Calculated properties

r²SCAN gives Ti29N31 (P-1, triclinic) a G of 194 GPa and a Young's modulus of 474 GPa.